compound & space group & method & remark & result \\
\hline
K3BiTe4 & I-43m & DFT-r2SCAN & - & density 4.422 g/cm³; mean distance to the nearest neighbour 3.105 Å; lattice constant a 8.565 Å; mean distance from the Bi site to its 4 nearest neighbours 2.857 Å \\
Rh$_2$TiW$_3$ & Fmm2 & DFT-r2SCAN & - & density 14.21 g/cm³; mean distance to the nearest neighbour 2.569 Å; lattice constant a 5.054 Å; lattice constant b 8.480 Å; lattice constant c 8.784 Å; mean distance from the Ti site to its 5 nearest neighbours 2.603 Å \\
HfNbPtS6 & P3m1 & r²SCAN+rVV10 & - & density 5.978 g/cm³; mean distance to the nearest neighbour 2.469 Å; lattice constant a 3.519 Å; lattice constant c 17.06 Å; mean distance from the Nb site to its 6 nearest neighbours 2.505 Å \\
Co$_8$Lu$_3$Yb & P$\bar{4}$m2 & DFT-PBEsol & doubtful & density 11.49 g/cm³; mean distance to the nearest neighbour 2.593 Å; mean distance from Yb to its 16 nearest neighbours 2.924 Å \\
Sn$_2$CaSrO$_6$ & Imm2 & DFT-PBEsol & - & density 5.942 g/cm³; mean distance to the nearest neighbour 2.125 Å; lattice constant a 5.685 Å; lattice constant b 7.974 Å; lattice constant c 5.685 Å; mean distance from the Ca site to its 5 nearest neighbours 2.400 Å \\
Ag$_2$BaSiTe$_2$SSe & Cm & DFT-r2SCAN & - & density 5.442 g/cm³; mean distance to the nearest neighbour 2.553 Å; lattice constant a 8.550 Å; lattice constant b 10.69 Å; lattice constant c 6.538 Å; β of the conventional cell 130.3 ° \\
K2AgAs & Cmcm & DFT-r2SCAN & - & density 3.646 g/cm³; mean distance to the nearest neighbour 2.977 Å; lattice constant a 9.989 Å; lattice constant b 7.919 Å; lattice constant c 6.011 Å; mean distance from K to its 15 nearest neighbours 3.725 Å \\
Sc$_2$Si$_2$Se$_7$ & C2/m & DFT-r2SCAN & - & density 4.036 g/cm³; mean distance to the nearest neighbour 2.336 Å; lattice constant a 8.828 Å; lattice constant b 10.94 Å; lattice constant c 6.103 Å; β of the conventional cell 102.8 ° \\
Zn$_2$Nb$_3$ & I4/mmm & DFT-r2SCAN & - & density 8.115 g/cm³; mean distance to the nearest neighbour 2.765 Å; lattice constant a 3.355 Å; lattice constant c 14.88 Å; mean distance from the Zn site to its 14 nearest neighbours 2.983 Å \\
Pb$_5$S$_4$Te & P3m1 & DFT-r2SCAN & - & density 6.045 g/cm³; mean distance to the nearest neighbour 2.827 Å; lattice constant a 5.034 Å; lattice constant c 32.35 Å; mean distance from the Pb site to its 4 nearest neighbours 2.924 Å \\
InAg & Pmma & DFT-PBEsol & - & density 9.368 g/cm³; mean distance to the nearest neighbour 2.904 Å; lattice constant a 5.075 Å; lattice constant b 3.060 Å; lattice constant c 5.083 Å; mean distance from the In site to its 12 nearest neighbours 3.042 Å \\
Ga$_4$InAsN$_3$Sb & Cm & DFT-r2SCAN & - & density 6.207 g/cm³; mean distance to the nearest neighbour 2.101 Å; lattice constant a 12.17 Å; lattice constant b 3.576 Å; lattice constant c 9.017 Å; β of the conventional cell 120.4 ° \\